Calculated properties

| Formula | System | Method | Remark | Log10 of the net rate per site in s⁻¹, ignoring competing reactions (150 °C) | Log10 of the net rate per site in s⁻¹, ignoring competing reactions (250 °C) | Log10 of the net rate per site in s⁻¹, ignoring competing reactions (350 °C) | Log10 of the net rate per site in s⁻¹, ignoring competing reactions (450 °C) |
|---|---|---|---|---|---|---|---|
| amorphous Si$_{3}$N$_{4}$, surface groups: 4.3 NH$_{2}$/nm² + 4.3 NH/nm² | reaction N-H* + SiCl4 → N-SiCl3* + HCl, supercell area 1.16 nm², p$_{gas}$ = 10 Pa | transition-state theory on rev-vdW-DF2//r²SCAN+rVV10 | this method missed its lab check on sticking probabilities; includes a surface proton's move; its edge-sharing tetrahedra may be unusually reactive; one patch of a glass that a learned potential made; the adsorbed by-product has given its proton to another atom; the slab has a lower form | 3.0 | 2.5 | 2.1 | 1.9 |